{"compound": "Na2PdSe2", "space_group": "#36", "system": "(011) surface", "method": "r²SCAN+rVV10", "remark": "may be polar", "surface energy [J m-2]": 0.6}
{"compound": "Ta4Al2C5", "space_group": "P-3m1", "method": "DFT (PBEsol)", "atomic volume [Å3/atom]": 11}
{"compound": "LiCu2Si", "space_group": "#225", "system": "spin-orbit: if heavy", "method": "linear response in r²SCAN", "λep": 0.28}
{"compound": "LuBeF5", "space_group": "#62", "method": "PBE0", "formation energy from the elements [eV/atom]": -3.9}
{"compound": "V2Mo2O11", "space_group": "#31", "method": "r²SCAN+U", "formation energy from the elements [eV/atom]": -2.1}
{"compound": "Ti2Nb2O9", "space_group": "#59", "system": "(100) surface", "method": "DFT (r2SCAN)", "surface energy [J m-2]": 0.7}
{"compound": "HfTeO5", "space_group": "#15", "method": "DFT (r2SCAN)", "crystallographic density Dx [g cm⁻³]": 7.34, "E_hull (compound itself excluded from the hull) [meV atom⁻¹]": -24, "atomization energy per atom [eV/atom]": 5.45}
{"compound": "PrCu2Al3", "space_group": "#191", "method": "DFT (PBEsol)", "shear modulus [GPa]": 66, "elastic modulus [GPa]": 164}